Computed values

Calculations on the (112̄0) AlIn₂P₂As surface (P3m1, No. 156) (slab thickness = 4.1 Å) with SCAN yield a calculated smallest valence-to-conduction band gap at the same k-point of 2.284 eV. With HSE06@PBE, we obtain for zinc silicon nitride (ZnSiN₂) (P3m1, No. 156) (-0.75% biaxial strain in the (0001) plane, indexed on the ordered cell) a calculated maximum gap around the Fermi energy of 2.300 eV and a calculated highest occupied to lowest unoccupied eigenvalue gap of 2.300 eV. Calculations on Co₄Pt₂PdNiO₈ (C2/m, No. 12) with DFT-PBEsol yield a mean density of states in a window of roughly ±0.4 eV centred on EF of 0.382 states/eV per atom and a spin polarisation near the Fermi level of -1.89 %. With revTPSS, we obtain for the (0001) corundum-type rhodium sesquioxide surface (slab thickness = 9.4 Å) an electron affinity χ of 4.35 eV.